With r²SCAN molecular dynamics, we obtain for one impact of a neutral 8 eV He atom on bare W(100) surface (incident along the normal, on a line that passes 0.42 Å from W at the top and 1.76 Å from W 1.5 Å below the top, slab at 0 K) (remark: one trajectory, not a mean) a kinetic energy of the remaining atoms at the end of the simulation (97 fs) of 0.15 eV, a net potential energy gained by the end of the 97 fs simulation of 0.36 eV and an energy dissipated by the damping representing the surrounding solid by the end of the 97 fs run of 0.01 eV.
With r²SCAN ΔSCF, we obtain for the H_i–P_C center in 4H-SiC (4H polytype, charge 0, on the C site with 4 Si at 1.89 Å, atom: Si with 1 H at 1.54 Å, 3 C at 1.87 to 1.88 Å and 1 P at 2.23 Å, 1.5 Å from the defect) (remark: such values missed their lab check; the frozen core may make Si's shifts 10 to 20% too large) a Si 2p binding energy shift with respect to the corresponding site in the pristine bulk of -0.52 eV, a Si 2p core-level shift with respect to the site-averaged pristine bulk value of -0.50 eV, an initial-state component of the silicon 2p XPS chemical shift, referenced to the same crystallographic site in the defect-free host of -0.41 eV and a final-state contribution to the Si 2p core-level shift relative to the same site in the perfect crystal of -0.11 eV.
Calculations on an O atom (bonded to 1 In, 1 Ga and 1 Zn; to 1 In, 1 Ga and 2 Zn without the defect; 2.93 Å from the defect) at an O vacancy holding one H (charge +1; as H on metal; the missing O was bonded to 3 Ga; nearest metals Ga at 1.8 Å, Ga at 2.0 Å, Ga at 2.1 Å, Ga at 2.8 Å and Ga at 3.4 Å) in amorphous In-Ga-Zn-O (In:Ga:Zn = 1:4:1) with DFT-r2SCAN (remark: such values missed their lab check; a learned potential made the glass) yield an oxygen-17 quadrupolar coupling C_Q of 5.44 MHz and an EFG asymmetry parameter η of 0.56.
With PBEsol on r²SCAN+rVV10 geometries, we obtain for bulk Hf0.5Zr0.5O2 in the Pca2_1 phase (ordered alloy, stress-free) (remark: not checked against measurements) an optical permittivity normal to (111) of 5.31.
With PBE0-D3(BJ)//ωB97X-D3(BJ), we obtain for the reaction FeO(OH)(g) + e⁻ → Fe(OH)⁺(g) + O⁻(g) + e⁻ (remark: not checked against measurements; a ground state's spin is unsure) an E_th (thermochemical, 0 K) of 10.62 eV.
Calculations on gaseous SiCl2I⁻ (singlet, anion of: dichloroiodosilyl radical) with ωB97X-D3(BJ) yield a zero-point vibrational energy (ZPVE) of 0.097 eV.
Calculations on decomposition of adsorbed Sc(CH3)Br2 to adsorbed ScBr2 and adsorbed CH3 on Al/Sc-terminated Al3Sc(111) with r²SCAN+rVV10//rev-vdW-DF2 (remark: this method puts whole depositions too far uphill) yield an energy change of the surface reaction, each species adsorbed on its own of 0.10 eV.
Calculations on a Si dangling bond (backed by three Si) near the interface of ZrO2/SiO2 on Si(001) (0.6 Å into the Si from interface 1, the upper (001) face of Si against SiO2) with DFT-HSE06 (remark: one site in one model; this method failed its lab check) yield an effective U for charge state 0 of 0.82 eV.
With DD-PBE0, we obtain for hydrogen interstitial defect in a-In-Ga-O, In/Ga = 1/1 (per-site values, averaged) (remark: a learned potential made the glass; not checked against measurements) a lowest single-hop oxygen-to-oxygen proton migration barrier, charge +1 of 0.74 eV.
With LAK on r²SCAN geometries, we obtain for an O atom (bonded to 4 In; 2.89 Å from the defect) at interstitial H (charge -1; as a hydroxyl; nearest metals In at 2.6 Å, Ga at 2.7 Å, In at 2.7 Å, In at 2.7 Å and In at 2.8 Å) in amorphous In-Ga-Zn-O (In:Ga:Zn = 10:1:1) (remark: such values missed their lab check; a learned potential made the glass; it may ionize in a larger cell; metals trap two of the electrons, and in HSE06 such forms are almost never as stable as charge +1; the sign means little, as η is near 1) an oxygen-17 quadrupolar coupling C_Q of -2.13 MHz.
Calculations on the vanadium–xenon neutral-atom pair in isolation (lowest potential curve found, separated-atom asymptote set to zero) with scalar-relativistic PBE0 (remark: not checked against measurements) yield a pair potential V(r) at r = 2.2 Å of 1.795 eV, a pair potential V(r) at r = 2.4 Å of 0.754 eV, a pair potential V(r) at r = 2.6 Å of 0.299 eV, a pair potential V(r) at r = 2.8 Å of 0.109 eV and a pair potential V(r) at r = 3 Å of 0.033 eV.
With DFT-r2SCAN, we obtain for tetragonal intermetallic TiAl [P4/mmm, No. 123] (L10 structure, in tension along [001], other stresses relaxed) a bond distance r_Ti–Al (bond with the largest elongation, ε_tensile = 0%) of 2.842 angstrom, a bond distance r_Ti–Al (bond with the largest elongation, ε_tensile = 1%) of 2.852 angstrom, a bond distance r_Ti–Al (bond with the largest elongation, ε_tensile = 2.5%) of 2.868 angstrom, a bond distance r_Ti–Al (bond with the largest elongation, ε_tensile = 5%) of 2.896 angstrom, a bond distance r_Ti–Al (bond with the largest elongation, ε_tensile = 7.5%) of 2.924 angstrom and a bond distance r_Ti–Al (bond with the largest elongation, ε_tensile = 10%) of 2.954 angstrom.